Computed values

compound  symmetry  case  method  remark  result
hydroxylated monoclinic HfO2(-111), with 2.3 terminal OH, 2.3 bridging OH and 2.3 H2O per nm²  -  Mo atom (bonded to 2 O and 2 Cl, and to 2 O of the surface) of intact adsorbed MoO2Cl2, coverage 0.76 per nm²  PBEsol ΔSCF on r²SCAN+rVV10 geometries  its lab check passed, but had no case like this; its calibration, in a metal, may not carry over; a bond of the surface opens; less sure, as electrons probably drifted into a level that the hole pulls down; functionals disagree widely; less sure for a transition metal in a compound  core-level Mo 3d5/2 binding energy (from the vacuum level of the adsorbate-free surface, calibrated to one measured line) 236.95 eV
α-quartz SiO2  P3221  P on Si's site next to interstitial H, net spin 1 μB at charge -1 and 0 μB at charge -2, in a metastable form at charge -1  HISS  one charge is never the lowest (negative U); the pair isn't bound at some charges; such values missed their lab check  relaxation energy (charge -1, from the geometry of charge -2) 1.73 eV; Huang Rhys factor (charge -1, from the geometry of charge -2) 54; effective phonon energy (charge -1, along the -1/-2 configuration coordinate) 27 meV; relaxation energy (charge -2, from the geometry of charge -1) 1.95 eV; Huang Rhys factor (charge -2, from the geometry of charge -1) 53; effective phonon energy (charge -2, along the -1/-2 configuration coordinate) 32 meV
LaCl3(10-10)  -  reaction La(NH2)2* + Cl* + NH3(g) → La(NH2)3* + HCl(g) at a top La atom (originally bonded to 8 Cl), 1.96 nm² cell  ωB97M-V//r²SCAN+rVV10  not checked against measurements; a state may be metastable  reaction energy of the ligand's uptake 1.82 eV
wurtzite GaN  P63mc  As on N's site next to Mn on Ga's site, charge +1, spin 3/2, about Cs symmetry, nucleus: Ga with 4 N at 1.93 to 1.95 Å, 3.29 Å from the atom with the most spin, mean of 2 alike  PBEsol on HSE06 geometries  -  net spin on the atom (in its Voronoi cell) 0.013 electrons
amorphous GaZnO_x (Ga/Zn = 1/2)  -  Zn atom (bonded to 4 O; 3.05 Å from the defect) at an O vacancy (charge 0; the missing O was bonded to 4 Zn; nearest metals Zn at 1.7 Å, Zn at 1.8 Å, Zn at 2.0 Å, Zn at 3.1 Å and Zn at 3.3 Å)  r2SCAN  such values missed their lab check; a learned potential made the glass  quadrupole coupling C_Q of ⁶⁷Zn 18.6 MHz; field-gradient asymmetry η 0.48
Hf on Si's site near the interface of Hf0.5Zr0.5O2/SiO2 on Si(001)  -  2.5 Å into the amorphous SiO2 from interface 2, the first interface of SiO2 with Hf0.5Zr0.5O2, at a site bonded to 4 O  HISS  one site in one model; shallow levels aren't counted  stable charge across the gap of Si 0.00 e
gaseous NCO  -  name: the neutral radical of the isocyanato ligand  G0W0@ωB97X-D3(BJ)//ωB97X-D3(BJ)  not checked against measurements  binding energy of occupied level 13 (counted from the highest, with levels of like energy grouped) 35.5 eV
amorphous InZnO_x (In/Zn = 2/1)  -  Zn atom (neighbours O at 1.94, 1.95 and 2.01 Å; H at 1.66 Å; nearest metal In at 2.94 Å; 1.66 Å from the defect) at an O vacancy with one H 4.4 Å away (charge -1; as H on metal; the missing O was bonded to 2 In and 2 Zn; the metals nearest to the vacant site are In at 1.8 Å, In at 2.0 Å, Zn at 2.2 Å, Zn at 3.2 Å and In at 3.5 Å)  r2SCAN  such values missed their lab check; a learned potential made the glass; the structure isn't a minimum in HSE06; it may ionize in a larger cell; metals trap two of the electrons, and in HSE06 such forms are almost never as stable as charge +1  quadrupole coupling C_Q of ⁶⁷Zn 16.4 MHz; field-gradient asymmetry η 0.36
4H-SiC  P6<sub>3</sub>mc  C–C defect pair (C<sub>i</sub>–C<sub>i</sub>), net spin 1 μB at charge +1 and 0 μB at charge 0  HSE06 + one-dimensional multiphonon theory  from an extrapolated curve; such values missed their lab check badly, and real capture can be far faster  direct multiphonon capture cross-section at 300 K (hole capture at charge 0) 4.9e-16 cm²; direct multiphonon capture cross-section at 150 K (hole capture at charge 0) 6.6e-16 cm²; direct multiphonon capture cross-section at 450 K (hole capture at charge 0) 4.3e-16 cm²; direct multiphonon capture coefficient at 300 K (hole capture at charge 0) 4.5e-09 cm³/s; activation energy of the capture cross-section near 300 K (hole capture at charge 0) -0.01 eV
gaseous Ir(NH2)F5  -  -  r²SCAN-D4//ωB97X-D3(BJ)  the doublet is spin-contaminated, so the true gap may be twice this; strong spin-orbit coupling is left out  energy of the doublet relative to the quartet 20.1 kJ/mol
the reaction Co(acac)3* → Co(CH3C(O)CHC(CH2)O)(acac)2* + H* on Si-terminated CoSi2(111) precovered with 4.0 CH3 per nm²  -  1.49 nm² cell, acac: acetylacetonate  optB88-vdW//rev-vdW-DF2  the same calculation in rev-vdW-DF2 missed its lab check on clean surfaces' barriers; it binds differently on the clean surface  energy of the transition state less that on the clean surface, both relative to the gas 0.41 eV
Ge  -  substitutional Au impurity, at the measured lattice, charge 0, spin 1/2, about Cs symmetry, nucleus: Ge with 3 Ge at 2.41 to 2.47 Å and 1 Au at 2.48 Å, 3.89 Å from the atom with the most spin  PBEsol on HSE06 geometries  sensitive to the k-mesh  net spin on the atom (in its Voronoi cell) 0.011 electrons